formula & space group & case & theory & formation energy [eV/atom] & measured \\
\hline
Ag₂SeO₄ & Fddd & - & r2SCAN+rVV10 & -0.57 & formation enthalpy -396.22 kJ/mol (298 K) \\
intermetallic NdPdGa₃ & I4̄m2 & - & DFT (r2SCAN) & -0.76 & - \\
intermetallic CaNi₄Zn & Cmmm & - & r2SCAN+rVV10 & -0.15 & - \\
Ca₄NiO₆ (calcium nickel oxide) & R3̄c & - & DFT (r2SCAN) & -2.64 & - \\
Ti₃SbH & Pm3̄m & - & DFT (r2SCAN) & -0.52 & - \\
CrTi2F9 & Cm & - & r2SCAN+U & -3.46 & - \\
IrB2 & C2/m & - & DFT (r2SCAN) & -0.04 & - \\
Ge₂Sb₂S₅ & P3̄m1 & - & DFT (r2SCAN) & -0.16 & - \\
Fe₂IrSi (iron iridium silicide) & F4̄3m & - & DFT (r2SCAN) & -0.37 & - \\
intermetallic YNi₄In₆ & P6̄m2 & - & DFT (r2SCAN) & -0.24 & - \\
Zr2TcAl3 & P63/mmc & - & DFT (r2SCAN) & -0.61 & - \\
Na₂Sn₂Se₃ (sodium tin selenide) & I2₁3 & - & r2SCAN+rVV10 & -0.80 & - \\
orthorhombic NiGe & Pnma & - & DFT (r2SCAN) & -0.26 & - \\
CsWF₇ (cesium tungsten fluoride) & Pa3̄ & - & DFT (r2SCAN) & -3.02 & - \\
Zn₃O(SO₄)₂ & P2₁/m & - & r2SCAN+rVV10 & -1.60 & Zn3O(SO4)2 (phase not stated): formation enthalpy -2320.4 kJ/mol, or -1.7178 eV/atom (298 K) \\
intermetallic YRu₄Sn₆ & I4̄2m & - & DFT (r2SCAN) & -0.33 & - \\
GaSnO(BO₃) & Pnma & - & DFT (r2SCAN) & -2.09 & - \\
Ga₄GeSi₃O₁₄ & P1 & nonmagnetic calculation & DFT (r2SCAN) & -2.35 & - \\
Pr₂Mo₃O₁₂ (praseodymium molybdenum oxide) & C2/c & - & DFT (r2SCAN) & -2.70 & - \\
In₃AsS₃ & R3m & - & DFT (r2SCAN) & -0.63 & - \\
ZrNi₂Si₂ (zirconium nickel silicide) & I4/mmm & - & DFT (r2SCAN) & -0.84 & - \\
V7Sn & I4/mmm & - & DFT (r2SCAN) & -0.06 & - \\
intermetallic CaW₁₅Rh₄₈ & Fmm2 & - & DFT (PBEsol) & -0.29 & - \\
intermetallic ThFeCo₄ & P6̄m2 & - & DFT (r2SCAN) & -0.05 & - \\